Simulation summary

formula; symmetry; method; result
ZnAl2Si2; Pmma; r2SCAN; volume per atom 17.4 A^3/atom
Mg2MnAl3; R-3m; r2SCAN; net magnetic moment μ 0.00 Bohr magnetons per atom
Sr2SnWO6; P21; r2SCAN; heat of formation -2.60 eV atom⁻¹
CdInBiTe; P2/m; r²SCAN+rVV10; "crystal density 6.68 g cm⁻³; cohesive energy per atom 2.45 eV atom⁻¹; density of states at the Fermi level 0.003 per eV per atom"